formula  space group  case  lab value  functional  calculated band gap [eV]
LuPtGe3  I4mm, #107  at the lattice parameters of LaPtGe3  -  DFT-HSE06  0.0
SrCdO2  R-3m, #166  -  -  mTASK  3.4
Mg2CdZnSe4  Amm2  -  -  r²SCANh+SOC  2.6
Li5NBr2  Immm  +3.38% shear strain between [010] and [100]  -  B1WC  3.3
zircon-type lutetium orthovanadate  -  -  band gap = 3.8 eV (single crystal)  DFT-HSE06  4.5
cubic sodium selenoantimonate  I-43m, #217  -  -  TASK  2.0
Na2Mg2PAs  P4mm, #99  -  -  DD-PBE0  2.1
SrRhGa3  I4mm, #107  -  -  SCAN  0.0
Ca4ZnCdAs4  Cm, #8  -  -  PBEsol0  2.2
PtRhCu2  Cmmm, #65  at the lattice parameters of PtAgCu2  -  DFT-HSE06  0.0
ordered Si0.5Ge0.5  P-6m2, #187  -  Si0.5Ge0.5 (alloy, amorphous): optical gap = 1.45 eV (film, hydrogenated a-Si,Ge:H, about 50 at.% Ge, glow discharge, Tauc plot)  TASK  0.9
SnSi2  I41/amd, #141  -  -  DFT-PBEsol  0.0
beta-TaNO  P21/c  +1.6% biaxial strain in the (010) plane, other dimensions held  unstrained TaNO (P21/c): band gap = 2.5 eV  PBE0+SOC  3.9
orthorhombic silicon disulfide  -  -1% [100] uniaxial strain  -  rev-vdW-DF2  2.5
YV2Sn2  I4/mmm, #139  -  -  DFT-HSE06  0.0
ordered PtSe1.5Te0.5  P3m1, #156  under 0.5 GPa pressure  -  rVV10  0.0
BaSrAgZn  R3m, #160  -  -  HSE12+SOC  0.0
HgCd3STe3  P3m1, #156  at the lattice parameters of HgZn3STe3  -  DFT-HSE06  0.8
HgSnAsSb  I212121, #24  -  -  vdW-DF-cx  0.0
PtSeSO8  Cm  +1.6% biaxial strain in the (010) plane  -  r²SCAN+rVV10  2.2
MgY2In  Fm-3m  -  -  DFT-HSE06  0.0
TiZn2Ga  P4/mmm, #123  -  -  HSE12s+SOC  0.0
Ta4Co3  P6/mmm  -  -  HSE12s+SOC  0.0
Rb2AlH5  P4/mmm, #123  -  -  WC  2.3